Crystal & Symmetry & Case & Method & Result \\
\hline
β-Si$_{3}$N$_{4}$ & - & Ga dopant on a Si site (Ga$_\text{Si}$), sublattice concentration 1/12 & DFT-PBEsol & lattice parameter along the a axis 7.682 Å; lattice constant c 2.929 Å; average nearest-neighbor distance at the 4-coordinate dopant site 1.871 Å; change in average atomic volume 2.193 % \\
Ga$_{3}$AsSb$_{2}$ & #156 & Ge dopant on a Sb site (Ge$_\text{Sb}$) (site 2 of 2), 25% Ge-doped & DFT-PBE & lattice parameter along the a axis 4.228 Å; lattice constant c 10.48 Å; average nearest-neighbor distance at the 4-coordinate dopant site 2.537 Å; change in average atomic volume -3.262 % \\
VMoNi$_{4}$ & #12 & - & DFT-PBE & lattice parameter along the a axis 4.452 Å; b-axis lattice constant 7.658 Å; lattice constant c 4.450 Å; density ρ 8.861 g/cc; mean nearest-neighbour distance 2.538 Å; ∠(a, c) of the conventional cell 109.5 degrees \\
ScAlN2 & P3m1 & C substituting for N (site 2 of 6), 1 in 18 & DFT (r2SCAN) & lattice parameter along the a axis 3.299 Å; lattice constant c 15.88 Å; average nearest-neighbor distance at the 4-coordinate dopant site 2.070 Å; change in average atomic volume 0.763 % \\